DFT results

compound  symmetry  method  formation energy [eV per atom]  experiment
Ba2CuN2  I4/mmm  DFT (r2SCAN)  -0.47  -
AgAlS<sub>2</sub>  P-4m2  DFT (r2SCAN)  -0.88  -
Mn<sub>4</sub>AlGe  Amm2  DFT (r2SCAN)  -0.18  -
TiAsTe  Immm  r²SCAN+rVV10  -0.79  -
BaTi<sub>2</sub>Se<sub>5</sub>  P-3m1  r²SCAN+rVV10  -1.56  -
SrW<sub>5</sub>Si<sub>3</sub>  Imma  DFT (r2SCAN)  -0.15  -
TaRe3Co8B4  Pm  DFT (r2SCAN)  -0.17  -
Pb<sub>4</sub>Ni<sub>4</sub>O<sub>13</sub>  F-43m  DFT (r2SCAN)  -0.94  -
SrC<sub>3</sub>  Pnnm  r²SCAN+rVV10  0.11  -
InGaSb4  F222  r²SCAN+rVV10  0.04  -
K<sub>2</sub>Cd<sub>4</sub>MnO<sub>4</sub>(ClO<sub>4</sub>)(OH)<sub>8</sub>  P2<sub>1</sub>  DFT (r2SCAN)  -1.14  -
SmAgUO<sub>5</sub>  Cc  DFT (r2SCAN)  -2.86  -
W<sub>4</sub>Si<sub>3</sub>  P4/nmm  DFT (r2SCAN)  -0.20  -
BiIr2O7  P4_122  r²SCAN+rVV10  -0.89  -
B2 TiNi  Pm-3m  DFT (r2SCAN)  -0.33  formation enthalpy -67 kJ/mol (B2)
Nb2Se5  P21/m  r²SCAN+rVV10  -0.86  -